cubic GeNiSi(1 1 0) surface (F-43m, No. 216), 9.9 Å thick layer
functional: GGA-PBE
DOS within ~0.2 eV of EF: 0.353 states/eV per atom

MgCd₂Zn₃O₆, (10-10) thin film, ~10 Å thick ({11-20} of the parent hexagonal lattice), outermost Cd replaced by Hg
functional: HSE06@PBE
ionization potential (IP): 7.30 eV

monoclinic Co₂Al₃ (C2/m, No. 12)
functional: EAM (force field)
arithmetic mean of the Voigt and Reuss shear moduli: 41.00 GPa
VRH Young's modulus: 107.5 GPa
Poisson's ratio νH in the Hill approximation: 0.311

ZnI₂, substitutional bromine on the iodine site (Br_{I}) in a sheet, 1-in-24 replacement
functional: r²SCAN
CBM depth below vacuum: 3.05 eV

monoclinic NaLiTaNbO₆ (C2, No. 5)
functional: GGA-PBE
formation energy per atom: -2.60 eV/atom

tetragonal Co₂CdSi (P4/mmm, No. 123)
functional: GGA-PBEsol
DOS within ~0.2 eV of EF: 0.621 states/eV per atom
mean magnitude of the group velocity on the Fermi surface: 3.174 10⁵ m/s

hexagonal HfWN₂(11-20) surface (P-6m2, No. 187), 8.8 Å thick layer
functional: GGA-PBEsol
mean nearest-neighbor separation: 2.112 Å
film thickness t from the outermost nuclear positions: 7.482 Å
smallest interatomic separation: 2.002 Å

rhombohedral InBP₂(11-20) surface (R3m, No. 160), 7.2 Å thick layer
functional: GGA-PBEsol
ionization potential (IP): 5.05 eV